Calculated properties

Compound & Space group & System & Functional & Remark & Result & expt. \\
\hline
Zn6Se5Te & Cm & neutral Te-on-Se antisite (Te_{Se}) (site 4 of 5), relative to the pure elements, supercell of 36 atoms & PET-OMat-S (machine-learned potential) & - & formation energy 0.5 eV & - \\
Ti2InN MAX phase & - & B at the N position (B_{N}), 1 out of 8 & r²SCAN & - & ΔE_sub 2.3 eV & - \\
Ti2RhPtCu2Al2 & P-4m2 & neutral Cu vacancy (V_{Cu}) (site 2 of 2), 32-atom supercell & r²SCAN-L & - & density of states N(E) averaged over approximately E_F ± 0.4 eV 0.612 states/eV per atom & - \\
PbSn4Se5 & C2/m & (100) surface, 12.2 Å film & GGA-PBEsol & doubtful: the cells may differ in a second way, such as a distortion that only some of them made, so their differences needn't come from the stated change & calculated E_g^dir 0.822 eV & - \\
In2GaP2As & Cm & (0 1 0) surface plane, film thickness 6.1 Å & r²SCAN & - & electron affinity χ 4.5 eV & - \\
IrCo2NiGa4 & R-3m & - & GGA-PBEsol & - & lowest q = 0 optical phonon frequency ν_opt (minus sign if imaginary) 79.76 cm^-1 & - \\
Ca2PtO4 & Pbam & neutral O vacancy (V_{O}) (next to 4 Ca and 1 Pt), relative to the pure elements, supercell of 28 atoms & SevenNet-l3i5 (machine-learned potential) & - & formation energy 3.3 eV & - \\
PtCoRh4Al6 & Amm2 & - & HSE06 & - & calculated bandgap 0.0 eV & - \\
Ag2HgBr2I2 & C2 & Zn substituting for Ag (site 1 of 2), 1 in 10 & HSE06 & - & calculated largest gap near E_F 2.035 eV; calculated energy gap between occupied and unoccupied states 0.000 eV & - \\
TiTaNi2Si2 & Amm2 & (0 1 0) surface plane, film thickness 3.9 Å & r²SCAN & - & density of states N(E) averaged over approximately E_F ± 0.2 eV 0.993 states/eV per atom & - \\
AgBiSTe & P4/nmm & Sn at the Bi position (Sn_{Bi}), 1 out of 8 & r²SCAN & - & lattice constant a 4.631 Å; lattice constant c 9.714 Å; mean distance between the dopant and its 4 nearest neighbours 2.764 Å; relative change in mean atomic volume 0.756 % & - \\
V6AlGe & Pm-3 & - & PBEsol+DMFT & - & largest long-lived d-shell local moment in the paramagnetic state 0.387 Bohr magnetons; instantaneous d-shell moment (maximum over sites) 1.915 Bohr magnetons & - \\
Ag2SnSb & P21/m & neutral Ag-on-Sn antisite, 32-atom cell, from the pure elements & r²SCAN-L & doubtful: it includes the strain energy of another functional's geometry & formation energy 0.0 eV & - \\
MgBi2O6 & P42/mnm & Mn substituting for Bi, 1 in 8 & r²SCAN & - & net μ_spin per cell 2.002 Bohr magnetons; maximum spin magnetic moment on a single atom 2.539 Bohr magnetons & - \\
BaSrPtGe & R3m & (11-20) surface, 8.8 Å film & LDA & - & work function Φ 2.9 eV & - \\
CuC4N2H4Cl2 & C2/m & sheet, 3 layers thick & HISS & - & calculated bandgap 3.7 eV & - \\
Y3Pt12Ga & P4/mmm & neutral Pt vacancy (V_{Pt}) (site 1 of 5), relative to the pure elements, supercell of 32 atoms & GGA-PBEsol & - & formation energy 1.9 eV & - \\
1T-PtS2 & - & - & LDA & - & calculated largest gap near E_F 0.496 eV; calculated energy gap between occupied and unoccupied states 0.496 eV & band gap = 0.95 eV \\
perovskite SrFeO3 & - & Nb at the Sr position (Nb_{Sr}), 1 out of 8 & MVS & - & density of states N(E) averaged over approximately E_F ± 0.4 eV 0.151 states/eV per atom; net μ_spin per cell 34.97 Bohr magnetons; maximum spin magnetic moment on a single atom 3.802 Bohr magnetons & - \\
TaSi2 & P3212 & Ag at the Ta position (Ag_{Ta}), 1 out of 9 & HISS & - & density of states N(E) averaged over approximately E_F ± 0.4 eV 0.238 states/eV per atom & - \\
Hf5ZrIr4Cu2 & C2/m & - & SevenNet-0 (machine-learned potential) & doubtful: it relaxed to a cell whose proportions differ from the given one's by over 8% & incompressibility 158 GPa & - \\
Ca3Cu4Ga4 & I-43m & (100) surface, 11.2 Å film & MACE-MPA-0 (machine-learned potential) & - & surface energy 0.9 J/m² & - \\
BaZrP2 & R-3m & neutral Zr vacancy (V_{Zr}), 28-atom supercell & r²SCAN+SOC & doubtful: the average over energy may be far from the value at the Fermi level itself, and can even change the other way & density of states N(E) averaged over approximately E_F ± 0.4 eV 0.478 states/eV per atom & - \\
La3YPt8 & Cm & Cu at the Pt position (Cu_{Pt}) (site 1 of 4), 1 out of 24 & GGA-PBEsol & - & density of states N(E) averaged over approximately E_F ± 0.4 eV 0.496 states/eV per atom & - \\
FeCuO3 & R-3 & (0001) surface plane, film thickness 13.6 Å & GGA-PBEsol & not the ground state & surface energy 0.5 J/m² & - \\
PdNi & P3m1 & (11-20) surface plane, film thickness 7.9 Å & HSE06 & - & work function Φ 4.4 eV & - \\
YNiIn2 & Cmcm & Zn at the Ni position (Zn_{Ni}), 1 out of 8 & TM & doubtful: it includes the strain energy of another functional's geometry & ΔE_sub 0.4 eV & - \\
Nb2In5 & - & (100) film, ca. 10 Å thick & HSE06 & - & density of states N(E) averaged over approximately E_F ± 0.2 eV 0.640 states/eV per atom & - \\
TiMoS2Se2 & P3m1 & P substituting for S (next to 3 Ti), 1 in 8 & LDA & - & ΔE_sub 2.3 eV & - \\
TiIrCoAl & P4mm & (1 1 0) surface plane, film thickness 8.5 Å & HSE06 & - & density of states N(E) averaged over approximately E_F ± 0.2 eV 0.226 states/eV per atom & - \\
Fe4Pt2Pd2Ni & - & (100) film, ~11 Å thick, indexed on the ordered crystal's axes, outermost Pd replaced by Ag & HSE06 & - & maximum spin magnetic moment on a single atom 3.464 Bohr magnetons & - \\
SrMg5In2 & Immm & (0 1 0) surface plane, film thickness 13.0 Å & GGA-PBEsol & - & surface energy 0.7 J/m² & - \\